Computed values

monoclinic DyLuCu2O4(001) surface [P2/m] / HSE06, as a correction to r2SCAN+rVV10 (remark: 4f levels left out) / HSE06-calculated ionization energy (IE) 5.48 eV / electron affinity (EA) from the HSE06 hybrid functional 1.64 eV
rhombohedral NaPrTe2(0001) surface [R-3m] / HSE06, as a correction to r2SCAN+rVV10 (remark: about 1.4 eV more on a face of like energy; 4f levels left out) / HSE06-calculated ionization energy (IE) 3.81 eV / electron affinity (EA) from the HSE06 hybrid functional 2.10 eV
WMo2Se2S12 [P312], (0001) surface, against: water / HSE06, as a correction to r2SCAN+rVV10 / HSE06-calculated ionization energy (IE) 6.13 eV / electron affinity (EA) from the HSE06 hybrid functional 3.83 eV
CrWO6 [P21/c], (100) surface / HSE06, as a correction to r2SCAN+rVV10 (remark: the crystal distorts in a learned potential) / HSE06-calculated ionization energy (IE) 9.69 eV / HSE06 electron affinity of the most stable surface 6.30 eV
monoclinic Ga(OH)2F(001) surface [P2_1/c] / HSE06, as a correction to r2SCAN+rVV10 / HSE06-calculated ionization energy (IE) 8.12 eV / electron affinity (EA) from the HSE06 hybrid functional 1.98 eV
GeNb2Mo4S12 [Pnnm], (010) surface, against: TiO2 / HSE06, as a correction to r2SCAN / HSE06-calculated ionization energy (IE) 5.29 eV / electron affinity (EA) from the HSE06 hybrid functional 4.11 eV
CdAs2 [I4122], (110) surface / HSE06, as a correction to r2SCAN+rVV10 (remark: about 0.7 eV more on a face of like energy) / HSE06-calculated ionization energy (IE) 4.51 eV / HSE06 electron affinity of the most stable surface 3.58 eV
trigonal NbO2F(10-11) surface [P3_121] / HSE06, with the vacuum from r2SCAN+rVV10 / HSE06-calculated ionization energy (IE) 9.89 eV / HSE06 electron affinity of the most stable surface 5.88 eV